Calculated properties

OFR2 predicts that orthorhombic V₅Mo [Cmmm, No. 65] has a volume per atom of 13.5 A^3/atom.
DFT (PBEsol) predicts that SrSnSe2 [P4/mmm] has a bulk modulus B of 50 GPa.
rVV10 predicts that rhombohedral In₃GaSe₃S [R3m, No. 160] (+1.5% shear strain between [1-100] and [0001]) has a wavenumber of the lowest-lying optical phonon at the Brillouin zone centre (negative if imaginary) of 16.68 cm^-1.
MACE-MPA-0+D3(BJ) (machine-learned potential) predicts that monoclinic In₂Ga₂Te₅S [Cm, No. 8] has a volume per atom of 29.5 A^3/atom.
MS2 predicts that tetragonal TaCu₂Zn₃ [P4/mmm, No. 123] has a density of states N(E) averaged over approximately EF ± 0.2 eV of 0.370 states/eV per atom.
AM05 predicts that rhombohedral SnZrCl₆ [R3̄, No. 148] has a single-crystal elastic constant C13 of 8.04 GPa, a single-crystal elastic constant C33 of 25.53 GPa, a single-crystal elastic constant C44 of 14.42 GPa, a ν_VRH of 0.146, a longitudinal sound speed in the polycrystalline material of 2.675 km/s and a S-wave velocity of the polycrystalline material of 1.723 km/s.
DD-r2SCANH gives tetragonal Ga₂AlP₃ [I4̄m2, No. 119] (+1% biaxial strain in the (001) plane) a computed electronic band gap of 2.26 eV.
DFT-LDA gives trigonal MgCuInSn [P3m1, No. 156] (remark: doubtful) a Fermi velocity averaged over the Fermi surface of 9.281 10⁵ m/s.